Simulation summary

When KNaMnH₆ (space group F4̄3m) is calculated with LDA (VWN) (remark: doubtful: it includes the strain energy of another functional's geometry), the energy relative to the composition-weighted average of K₂MnH₆ and Na₂MnH₆ in their Fm3̄m forms is 15.66 meV/atom.